W on Ti's site in TiC (Fm-3m) was studied in r2SCAN, where its Bader charge on W equals 1.87 e, its W magnetic moment equals 0.0 μB, its Ω_rel equals -0.3 Å³ and its nearest W–C separation equals 2.15 Å.
Within r2SCAN on r2SCAN+rVV10 geometries, a surface W atom (bonded to 10 W, and to N of the adsorbate; 0.1 Å above the adsorbate-free surface's top heavy atom; one of 3 alike) beside the adsorbed product of the step Hf(NMe2)4 → Hf(NMe2)3* + NMe2* on adsorbate-free W(110) (θ = 0.88 nm⁻²) (remark: the product may have lower forms) is found to have a Bader charge on W in the ground state of 0.20 e and an atoms-in-molecules (AIM) charge on W with the core vacancy present and its charge counted of -0.40 e.
a single W adatom on free-standing pristine monolayer h-BN under 6% biaxial tensile strain (where the adatom comes to rest) was studied in r2SCAN+rVV10, where its Bader charge of W equals 0.16 e, its Hirshfeld magnetic moment of W equals 5.37 μB, its total spin moment M_tot equals 6 μB, its minimum W–N separation equals 2.56 Å and its minimum W–B separation equals 2.61 Å.
A W atom (in F5W; bonded to 5 F, and to O of the surface) of reacted WF6 (split into F5OW (with O from the slab, on Hf) and F (on Hf)) on HfO2(001) (monoclinic, clean surface) (θ = 0.95 nm⁻²) was studied in r2SCAN on r2SCAN+rVV10 geometries (remark: the surface is metastable, as it has a lower form; other products may be lower), where its Bader charge on W in the ground state equals 3.20 e.